Computed values

Im-3m Na(110) on P41212 Ti5Si4(001), fit 2 by r2SCAN+rVV10 => work of separation 1.24 J/m², shortest distance across 2.85 Å, contact potential -1.47 eV
bcc W (111)/PdHg (110) stack by r2SCAN+rVV10 => work of separation 3.22 J/m², shortest distance across 2.70 Å, contact potential -0.214 eV
Ni(001) on TiN(001) (rock salt structure) by r2SCAN+rVV10 => work of separation 2.92 J/m², work of adhesion (at most twice the metal's surface energy) 2.92 J/m², contact angle 90.0 degrees, spacing 1.97 Å
BeO (10$\bar{1}$0)–Ni (001) interface by r2SCAN+rVV10 (remark: this method failed a lab check: a work of adhesion's change between two substrates) => work of separation 1.11 J/m², work of adhesion (at most twice the metal's surface energy) 1.11 J/m², contact angle 128 degrees; vs experiment: Ni on BeO: work of adhesion = 0.187 J/m² (liquid metal, hydrogen atmosphere, contact angle)
Pa-3 PtAs2(100) on Cmc21 Sr2Nb2O7(010) by r2SCAN+rVV10 => work of separation 0.364 J/m², shortest distance across 1.90 Å, interface dipole 1.13 eV
TiC (100)/Ag$_2$BaGeS$_4$ (001) stack by r2SCAN+rVV10 (remark: this method failed a lab check: work of separation) => work of separation 0.704 J/m²
NiSb$_2$ (110)/Mo$_2$N (100) stack by r2SCAN+rVV10 => work of separation 2.31 J/m², shortest distance across 1.97 Å, contact potential 0.665 eV
V$_8$N (100)/Ba$_2$PdF$_6$ (100) stack by r2SCAN+rVV10 (remark: this method failed a lab check: work of separation) => work of separation 1.67 J/m²
ScAl$_3$ (111)/TiSi (110) stack by r2SCAN+rVV10 => work of separation 2.33 J/m², shortest distance across 2.50 Å, contact potential 0.232 eV
Cu (110)/Sc$_2$O$_3$ (110) stack by r2SCAN+rVV10 (remark: this method failed a lab check: work of separation) => work of separation 1.58 J/m²
Fm-3m NaCl(100) on P21/c TaON(111) by r2SCAN+rVV10 => work of separation 0.430 J/m², shortest distance across 2.34 Å, interface dipole -0.941 eV
TmOI (001)/Si (100) stack by r2SCAN+rVV10 => work of separation 0.331 J/m², shortest distance across 3.72 Å, interface dipole -0.484 eV
Ir (110)/ZrSe$_3$ (001) stack by r2SCAN+rVV10 (remark: this method failed a lab check: work of separation) => work of separation 2.35 J/m²
VIr$_3$ (110)/HfN (100) stack by r2SCAN+rVV10 => work of separation 3.78 J/m², shortest distance across 2.16 Å, contact potential 2.63 eV
Pm-3m Sc3InN(100) on P21/c Ag2SiS3(001) by r2SCAN+rVV10 (remark: this method failed a lab check: work of separation) => work of separation 2.32 J/m²
Cmcm ZrSi2(021) on R-3m BaTiF6(11-20), fit 3 by r2SCAN+rVV10 (remark: this method failed a lab check: work of separation) => work of separation 0.243 J/m²